Computed values

At the r2SCAN level, a (101)-oriented MnAl3 surface in I4/mmm, no. 139 (terminated by Al over Mn) shows a work function φ of 4.5 eV.
According to r²SCAN+rVV10 with HSE06 band edges, the Va_Hg defect in HgCd3Cl8 in R-3m, no. 166 (remark: further charges may be stable) has a ZPL energy for electron capture by the 0 charge state of 2.39 eV and an E_rel (e⁻ capture at q = 0) of 2.69 eV.
According to r2SCAN, the (110) surface of CoIr4 in I4/m (ending in half a plane of Co over Ir) has a work function φ of 4.7 eV.
At the r²SCAN with HSE06 band edges level, the Mo_Ga defect in cubic GaAs (in the growth regime where the defect forms most readily) shows a formation energy in the +1 charge state with the Fermi level at the valence band maximum of 1.61 eV, a formation energy in the 0 charge state with the Fermi level at the valence band maximum of 2.47 eV, a formation energy in the -1 charge state with the Fermi level at the valence band maximum of 3.58 eV and a formation energy in the -2 charge state with the Fermi level at the valence band maximum of 5.54 eV.